Computed values

rhombohedral ordered In$_{0.8}$Ga$_{0.2}$Sb (No. 160), Sb-site Te (Te$_\text{Sb}$) (site 3 of 5), 5% Te-doped
functional: r²SCAN
unit-cell parameter a: 4.592 Å
unit cell dimension c: 56.34 Å
⟨d⟩ from the doped site to its 4 NNs: 2.946 Å
atomic volume change ΔΩ/Ω$_0$: 0.957 %